crystal, functional, valence band step from Sr₀.₅Pb₀.₅Zr₀.₂₅Hf₀.₇₅O₃ to LaScO₃ [eV], calculated band gap of LaScO₃ [eV], calculated band gap of Sr₀.₅Pb₀.₅Zr₀.₂₅Hf₀.₇₅O₃ [eV]
"junction between LaScO₃ and Sr₀.₅Pb₀.₅Zr₀.₂₅Hf₀.₇₅O₃, coherently strained to (001)-oriented LaScO₃", a dielectric-dependent hybrid + spin-orbit coupling, -0.780, 6.168, 4.273